Calculated properties

MgV4O8 (Imm2) / HSE06 (on a learned potential's structures, which DFT didn't relax again where its forces were small, with any size correction from that potential's own relaxations, and in HSE06's lattice) (remark: here with no correction for the supercell's size) / E_m (H_i, 3D, HSE06): 1.638 eV
BaNi2Zn (Pmma) / RPA on RPBE's orbitals, for r²SCAN's lowest face / surface energy γ (RPA): 0.43 J m⁻²